Calculations on a regular Si-Si bond with added 2 F near the interface of SiO2 on Si(001) (model 2) (1.9 angstroms inside the silicon from interface 1) with HISS (remark: one site in one model; one charge is only metastable; the same calculation in HSE06 missed its lab check) yield a transition level above valence band of Si (+2/0) of -0.96 eV.